Calculated properties

When CsFO5Ta2 in P4_12_12, tetragonal is calculated with r2SCAN, the volume is 16.2 Å³ per atom.